First-principles data

1. silicon (111) surface, initially bare with a (2×2) adatom and rest-atom structure, with 10.4 × 10¹⁴ H atoms/cm² adsorbed, reaction H(g) → H(surface), 1.53 nm² cell: r²SCAN+rVV10 (remark: this method missed its lab check on metals; a rebuilt layer, which a real surface needn't reach) integral reaction energy at this coverage, averaged from zero coverage -3.13 eV